{"compound": "ordered K0.5Na2.5NbO4", "space_group": "P1, No. 1", "method": "r²SCAN", "theoretical density [g/cm³]": 2.92, "decomposition energy ΔEd (compound minus competing phases) [meV per atom]": 50, "crystal binding energy relative to isolated atoms [eV atom⁻¹]": 4.99}
{"compound": "Ca2O12Si3Sn2", "space_group": "I4_1/acd, No. 142", "system": "compare: mixture", "method": "LDA against the same mixture", "E(compound) − E(competing-phase mixture) in DFT-LDA [meV per atom]": 29}
{"compound": "At4Cs2I2Te", "space_group": "I4/mmm, No. 139", "method": "the RPA on the volume (on PBEsol's orbitals)", "RPA equilibrium volume [A^3/atom]": 46.21}
{"compound": "perovskite CrInO3", "method": "r²SCAN+rVV10", "net magnetization [μB/atom]": 0.00}
{"compound": "K3NiF6", "space_group": "P21/c", "method": "r²SCAN+U", "maximum local magnetic moment [Bohr magnetons]": 0.90, "μ0M [T]": 0.00}
{"compound": "O6Sr2TiV", "space_group": "Fm-3m, No. 225", "method": "r²SCAN", "maximum local magnetic moment [Bohr magnetons]": 0.73, "μ0M [T]": 0.10, "absolute spin polarisation at the Fermi level [%]": 100, "ferromagnetic stabilization energy relative to the lowest competing magnetic order [meV per magnetic atom]": 31}
{"compound": "Sr3NiRu2O9", "space_group": "C2/c", "method": "r²SCAN", "maximum local magnetic moment [Bohr magnetons]": 1.68, "μ0M [T]": 0.00, "ferromagnetic stabilization energy relative to the lowest competing magnetic order [meV per magnetic atom]": -49}
{"compound": "As3K6OTc", "space_group": "P6_3mc, No. 186", "method": "r²SCAN", "maximum local magnetic moment [Bohr magnetons]": 0.72, "μ0M [T]": 0.07, "absolute spin polarisation at the Fermi level [%]": 100, "ferromagnetic stabilization energy relative to the lowest competing magnetic order [meV per magnetic atom]": 27}